First-principles data

crystal & symmetry & case & method & remark & result \\
\hline
calcium at the coincidence-lattice interface of copper (111) with the (0001) face of β-phase Si3N4 & - & solute coverage 1 atom per 0.50 nm², 9:1 coincidence cell, 0° rotation, Si3N4 strained -0.3% and -0.3% & DFT (r2SCAN) & not checked against measurements; an idealized interface, with no sites tried inside the Si3N4 & segregation energy from a substitutional site in bulk Cu (negative if bound) (most stable site) -2.33 eV \\
cubic PtAl2 (platinum dialuminide) & Fm-3m & fluorite phase, (001)[100] shear deformation with the remaining strain components free to relax & DFT (r2SCAN) & past the first instability in r2SCAN & strain energy (at 8.8% shear strain) 18.1 meV/atom \\
amorphous indium-zinc oxide (2:1 In:Zn) & - & In atom (bonded to 6 O; 3.68 Å from the defect) at interstitial H (charge -1; as H on metal; nearest metals Zn at 1.8 Å, In at 1.9 Å, Zn at 2.3 Å, Zn at 2.9 Å and In at 3.5 Å) & DFT (r2SCAN) & such values missed their lab check, which had only other elements; a learned potential made the glass; usually not the lowest form at this charge & quadrupole coupling C_Q of ¹¹⁵In -69 MHz; field-gradient asymmetry η 0.38 \\
beta-trisilicon tetranitride & - & vanadium substitutional on Si, charge state 0, total spin 1/2, point group approx. Cs & DD-PBE0 on HSE06 geometries & - & net spin on all the N atoms -0.01 electrons; net spin on all the Si atoms 0.04 electrons; net spin on all the V atoms 0.97 electrons \\
Si-rich hydrogenated amorphous silicon nitride (a-SiN:H, 13 at.% H, Si52N56H16 supercell) & - & one N2 molecule, at one cell's bottleneck, in a ring of 8 Si and 6 N atoms, centred 1.22 Å from the nearest atom of the undisturbed glass, closest contact N to H 2.03 Å & r2SCAN+rVV10 & the glass is a bond-switching model; for the intact gas, which may also react with the glass & length of the hop over the barrier 3.4 Å; largest net move of an atom of the glass in the hop over the barrier 2.2 Å; barrier of that single hop from its shallower side (at coarser settings) 0.14 eV; barrier of that single hop from its deeper side (at coarser settings) 1.41 eV \\
gas-phase dissociative ionization e⁻ + S(OEt)2 → S(OEt) + OEt⁺ (rearranged) + 2 e⁻ & - & - & PBE0-D3(BJ)//ωB97X-D3(BJ) & not checked against measurements & thermochemical threshold energy at 0 K 8.94 eV \\
amorphous La2O3 network & - & reaction La-O + H2 → La-H + H-O of one molecule with one La-O bond, for one 2.44 Å bond chosen for a low-energy transition state, attacked La bonded to 6 O, leaving O bonded to 4 La at 90°, 119° and 137° to that bond & PBE0-D3(BJ) on r2SCAN+rVV10 geometries & a learned potential made the glass; the attacked bond doesn't fully break & theoretical gap of the cell at Γ (at the transition state) 5.50 eV; theoretical gap of the cell at Γ (in the product) 5.46 eV \\
amorphous In-Ga oxide (In:Ga = 1:2) & - & O atom (bonded to 2 In and 1 Ga; 2.88 Å from the defect) at an O vacancy (charge 0; the missing O was bonded to 2 In and 1 Ga; nearest metals In at 1.6 Å, Ga at 1.8 Å, In at 2.7 Å, Ga at 3.0 Å and Ga at 3.3 Å) & DFT (r2SCAN) & not checked against measurements; a learned potential made the glass; with the core hole its sign may differ & initial-state O 1s binding-energy shift (relative to its element's mean in the defect-free film) 0.13 eV; initial-state O 1s binding-energy shift (relative to the same atom without the defect) 0.26 eV \\
RuCl4 adsorbed on Ru(0001) with a precoverage of 5.9 CH3 nm⁻² & - & lateral cell area: 1.02 nm² & rev-vdW-DF2 & - & net Bader charge on the adsorbate -0.99 e; work function change on adsorption 1.61 eV; highest harmonic wavenumber of the adsorbate 376 cm-1 \\
elementary step H2O* → OH* + H* on the Ir(111) surface precovered by 2.5 Me-amd nm⁻² & - & 1.61 nm² cell, Me-amd: N,N'-dimethylacetamidinate & rev-vdW-DF2 & not checked against measurements & reaction energy (each species adsorbed separately) 0.25 eV \\
amorphous GeO2 & - & reaction Ge-O + HCl → Ge-Cl + H-O of one molecule with one Ge-O bond, at one 1.74 Å bond picked as typical, with the attacked Ge bonded to 4 O, and the leaving O to 2 Ge at an angle of 127° to the bond & transition-state theory on r2SCAN+rVV10 & not checked against measurements; a learned potential made the glass; other bonds change too; may be several orders of magnitude too high; rough, as the saddle's unstable mode wasn't resolved; the attacked bond doesn't fully break; a higher saddle may lie on the way; no tunnelling or back reaction & log10 of the rate constant in s⁻¹ (once the molecule is beside the bond, 25 °C) -6.7; log10 of the rate per bond in s⁻¹ (in equilibrium with the gas at 1 bar, 25 °C) -7.0 \\
amorphous InGaZnO_x (In/Ga/Zn molar ratio 1/3/2) & - & O atom (bonded to 2 Ga and 1 Zn; 2.62 Å from the defect) at an O vacancy with one H 3.9 Å away (charge -1; as H on metal; the missing O was bonded to 2 Ga and 1 Zn; the metals nearest to the vacant site are Zn at 1.2 Å, Ga at 1.8 Å, Ga at 2.2 Å, Zn at 3.1 Å and Zn at 3.6 Å) & HSE06 on r2SCAN geometries & such values missed their lab check; a learned potential made the glass; metals trap two of the electrons, and in HSE06 such forms are almost never as stable as charge +1; includes a lasting rearrangement of the glass & quadrupole coupling C_Q of ¹⁷O 3.23 MHz \\
amorphous InGaZnO_x (In/Ga/Zn molar ratio 2/1/3) & - & In atom (bonded to 6 O at 2.09 to 2.39 Å), defect-free, melt-quenched sample 3 & r2SCAN with semicore states & such values missed their lab check, which had only other elements; a learned potential made the glass & quadrupole coupling C_Q of ¹¹⁵In -215 MHz \\
a bilayer of GaSe-type GaInS2 (S-Ga-In-S from the bottom) on SnSe2 in AbC AbbA stacking & - & sites lettered from the bottom, anions in capitals, strained to a common lattice & rev-vdW-DF2 & not checked against measurements; sensitive to the choice of valence shells & interlayer spacing between the facing atomic planes 3.019 Å \\
amorphous Hf2Si2O5N2 network & - & reaction Hf-O + HBr → Hf-Br + H-O of one molecule with one Hf-O bond, lowest obtained in a survey of bonds of the same type & PBE0-D3(BJ) on r2SCAN+rVV10 geometries & the same calculation in r2SCAN+rVV10 missed its lab check on reaction energies; a learned potential made the glass; the search is unsure in glasses with a metal; the attacked bond doesn't fully break & reaction energy (from the free gas and the empty glass, negative if favourable) -1.32 eV \\
the reaction AlCl3* → AlCl2* + Cl* on Al-terminated γ-TiAl(110) precovered with 4.4 N(CH3)2 per nm² & - & 1.37 nm² cell & optB88-vdW//rev-vdW-DF2 & the same calculation in rev-vdW-DF2 missed its lab check on clean surfaces' barriers; the surface itself rearranges; the layer rearranges into a higher form than its reference, and a lower one may exist; the saddle has no imaginary mode on a rigid slab & activation barrier from the adsorbed reactant 0.44 eV \\
adsorbate-free RuO2(110) & - & ordered monolayer of the sulfonic acid C12H26O3S (R-SO3H → RSO3* + H*, R = dodecyl, H* on a surface anion), 3.4 molecules/nm², 2 per cell & rev-vdW-DF2 & not checked against measurements; r2SCAN+rVV10's magnetism here may be an artefact & work function of the uncoated surface 5.68 eV \\
hydroxylated alpha-phase Al2O3 (0001) with 15.3 × 10¹⁴ bridging OH groups per cm² & - & C atom (in C4H13AlNO; bonded to 3 H and C) of the adsorbed product of the step O-AlH2(NEtMe2)* + H2O → O-AlH(OH)(NEtMe2)* + H2 (earlier: AlH3(NEtMe2) binds at O-H and loses H as H2), adsorbate coverage of 0.73 per nm² & r2SCAN ΔSCF on r2SCAN+rVV10 geometries & not checked against measurements; the product may have lower forms & core-level C 1s binding-energy shift (relative to C bonded to 3 H and C in gaseous AlH3(NEtMe2)) -1.83 eV; initial-state part of the C 1s shift (relative to C bonded to 3 H and C in gaseous AlH3(NEtMe2)) -0.96 eV; final-state (screening) part of the C 1s shift (relative to C bonded to 3 H and C in gaseous AlH3(NEtMe2)) -0.87 eV \\
zinc-blende boron nitride & - & Si_{B}–V_{B}, charge 0, spin 1, about Cs symmetry, nucleus: B with 4 N at 1.50 to 1.58 Å, 3.09 Å from the atom with the most spin, mean of 2 alike & r2SCAN on HSE06 geometries & - & quadrupole coupling eQVzz/h of ¹¹B -0.63 MHz; net spin on the atom (in its Voronoi cell) -0.008 electrons \\
amorphous In-Ga oxide (In:Ga = 3:1) & - & O atom (bonded to 4 In; 2.96 Å from the defect) at an O vacancy (charge +2; the missing O was bonded to 3 In and 1 Ga; nearest metals In at 2.2 Å, Ga at 2.2 Å, In at 2.3 Å, In at 2.5 Å and In at 3.3 Å) & DFT (r2SCAN) & not checked against measurements; a learned potential made the glass; the structure isn't a minimum in HSE06; without the cell's charged background, about 0.2 eV higher per unit of positive charge; with the core hole its sign may differ & initial-state O 1s binding-energy shift (relative to its element's mean in the defect-free film) 0.02 eV; initial-state O 1s binding-energy shift (relative to the same atom without the defect) 0.36 eV \\
amorphous InGaZnO_x (In/Ga/Zn molar ratio 3/1/2) & - & O atom (of a hydroxyl; neighbours Zn at 2.11 Å (which has 4 O), In at 2.17 Å (5 O), In at 2.34 Å (6 O); H at 0.980 Å; 0.98 Å from the defect) at interstitial H (charge +1; as a hydroxyl; nearest metals Zn at 2.4 Å, In at 2.5 Å, Zn at 2.7 Å, In at 2.8 Å and Ga at 2.8 Å) & LAK with a full core hole on r2SCAN geometries & such values missed their lab check; a learned potential made the glass & shift of the onset of the O K-edge absorption (relative to the same atom without the defect) 2.34 eV; shift of the centroid of the O K-edge absorption (relative to the same atom without the defect) 0.61 eV \\
zinc-blende GaSb & F-43m & O on Sb's site, net spin 1 μB at charge 0 and 0 μB at charge -1, in a metastable form at charge -1 & DFT (r2SCAN) & one charge is never the lowest (negative U); such values missed their lab check & relaxation energy (charge 0, from the geometry of charge -1) 0.25 eV; Huang Rhys factor (charge 0, from the geometry of charge -1) 26; effective phonon energy (charge 0, along the 0/-1 configuration coordinate) 9 meV; relaxation energy (charge -1, from the geometry of charge 0) 0.18 eV; Huang Rhys factor (charge -1, from the geometry of charge 0) 18; effective phonon energy (charge -1, along the 0/-1 configuration coordinate) 10 meV \\
ferroelectric orthorhombic hafnium dioxide & - & O_{i}–O_{i}, charge -1, spin 1/2, about C1 symmetry, nucleus: Hf with 8 O at 2.03 to 2.29 Å, 4.29 Å from the atom with the most spin & DD-PBE0 on HSE06 geometries & this charge is never the stable one; the electron may be partly the host's own; the isotropic part lacks core polarization & isotropic ¹⁷⁷Hf hyperfine coupling a 8.61 MHz; axial ¹⁷⁷Hf hyperfine coupling b (A∥ = a + 2b) 3.91 MHz \\
pristine GaN (10-10) facet & - & C atom (bonded to H, 2 C and Ru; C-C 1.42 to 1.43 Å, C-Ru 2.13 Å; one of 7 alike) of intact adsorbed RuCp2, adsorbate coverage of 1.01 per nm² & r2SCAN ΔSCF on r2SCAN+rVV10 geometries & not checked against measurements; partly dissociated, with a bond stretched by over 18% & core-level C 1s binding-energy shift (relative to C bonded to H, 2 C and Ru in gaseous RuCp2) -0.31 eV; initial-state part of the C 1s shift (relative to C bonded to H, 2 C and Ru in gaseous RuCp2) 0.92 eV; final-state (screening) part of the C 1s shift (relative to C bonded to H, 2 C and Ru in gaseous RuCp2) -1.23 eV \\
surface step Si3H8(ads) → SiH3SiH2(ads) + SiH3(ads) on Co/Si-terminated CoSi(100) with a preadsorbed Cp coverage of 1.9 nm⁻² & - & lateral cell area: 1.56 nm² & optB88-vdW//rev-vdW-DF2 & the same calculation in rev-vdW-DF2 missed its lab check on clean surfaces' barriers; an adsorbate has partly split; an adsorbed state may be short-lived; it may split as it lands & activation barrier from the adsorbed reactant 0.35 eV \\
loss of one H atom from adsorbed NH2 to the surface, forming NH* and H*, on Al-terminated Ni2Al3(10-11) & - & - & optB88-vdW//rev-vdW-DF2 & not checked against measurements & reaction energy (each species adsorbed separately) -0.14 eV \\
amorphous InGaZnO4 of low density (5.53 g/cm³) & - & mean spectrum of 8 random O atoms, defect-free, quenched sample 5, 1 eV broadening, energy scale calibrated to ZnO's measured peak & r2SCAN with a full core hole & such values missed their lab check; a learned potential made the glass & onset of the O K-edge absorption (where the cross-section reaches 0.25 Mb) 532.08 eV; centroid of the O K-edge absorption (over 528 to 548 eV) 538.62 eV; peak energy of the O K-edge absorption (the only peak) 534.3 eV \\
CH3O on Al-terminated D0₂₃-ZrAl3(110) & - & - & RPBE//rev-vdW-DF2 & the same calculation in rev-vdW-DF2 missed its lab check & formation energy (against CH4(g), H2O(g) and H2(g)) -0.01 eV \\
amorphous As2Se3 network & - & reaction Se-Se + HF → Se-F + H-Se of one molecule with one Se-Se bond, scissile homonuclear Se–Se bond of 2.35 Å, picked for low TS energy, attacked Se bound to 1 Se and 1 As, leaving Se bound to 1 Se and 1 As at an angle of 92° to the bond & rev-vdW-DF2 on r2SCAN+rVV10 geometries & barely checked against measurements; a learned potential made the glass; other bonds change too; probably about 0.2 eV too low, to judge by coupled cluster on molecules; the highest of 2 saddles; the attacked bond doesn't fully break; a higher saddle may lie on the way & transition-state energy (relative to the free gas and the empty glass) 1.24 eV; activation barrier (from the molecule's lowest state beside the bond) 1.64 eV \\
HF-mediated Si–N bond cleavage in the Si(NHSiH3)(OH)2-NHSiH3 cluster model of SiN_x in water & - & 3 additional explicit waters, etchant concentration 1 mol/L, associative mechanism, alternative to the lowest-energy path located & LC-ωPBE-D3(BJ)/SMD//B3LYP-D4 & this method missed its lab check; rough, as a constrained structure stands in for a saddle; ωB97M-V's Si-N barriers are far below those from measured etch rates & Gibbs energy barrier at 25 °C (largest rise from the reactants or any minimum reached first) 54.2 kJ/mol \\
rhombohedral lanthanum aluminum oxide & - & Ca_{La}–V_{O}, most stable configuration of each charge state & DD-r2SCAN & not checked against measurements & transition level above valence band (+1/0) 4.27 eV \\
the reaction SiH3N(CH3)2* → N(CH3)2* + SiH3* on Si-terminated NbSi2(10-12) precovered with 5.2 I per nm² & - & 1.53 nm² cell & rev-vdW-DF2 & the layer rearranges into a higher form than its reference, and a lower one may exist; further bonds break past the saddle & N-Si distance in the transition state (breaking bond) 2.47 Å; magnitude of the transition state's imaginary frequency (rigid slab) 65 cm-1; net Bader charge on the adsorbate in the transition state -1.00 e; zero-point correction to the forward barrier -0.10 eV \\